Computed values

Crystal; Theory; Shortest distance to an C atom at the transition state of the lowest-barrier hop [Å]; Height above the topmost atom of the clean surface at the saddle point of the lowest-barrier hop [Å]; net atomic charge from Bader analysis at the saddle of the easiest hop [e]; Magnitude of the adatom's Hirshfeld spin moment at the transition state of the lowest-barrier hop [μ_B]
single Sb adatom on clean TaC(100); r²SCAN+rVV10; 2.62; 2.11; -0.07; 0.00